First-principles data

HfZrZn4 in Immm, (100) surface, 4.3 Å film by GGA-PBEsol → surface energy 1.66 J/m2
PdZr6Se2(10-10) surface in No. 189, 19.3 Å thick film by HISS (remark: doubtful: it includes the strain energy of another functional's geometry) → surface energy 1.36 J/m2
CoCuAl3 in R3m, (11-20) surface, 8.2 Å film by HSE (remark: doubtful: it includes the strain energy of another functional's geometry) → surface energy 1.20 J/m2
Ag3SF2(010) surface in No. 71, 7.3 Å thick film by HSE (remark: doubtful: it includes the strain energy of another functional's geometry) → surface energy 0.22 J/m2
Al4AuPd(101) surface in No. 123, 13.7 Å thick film by LDA (remark: doubtful: it includes the strain energy of another functional's geometry) → surface energy 1.29 J/m2
ZnMoNb2(110) surface in No. 123, 11.5 Å thick film by optB86b-vdW (remark: doubtful: it includes the strain energy of another functional's geometry) → surface energy 2.43 J/m2
RbHS in R3m, (11-20) surface, 10.3 Å film by optB86b-vdW (remark: doubtful: it includes the strain energy of another functional's geometry) → surface energy 0.28 J/m2
SnCoHf2(100) surface in No. 11, 10.9 Å thick film by HSEsol (remark: doubtful: it includes the strain energy of another functional's geometry) → surface energy 1.53 J/m2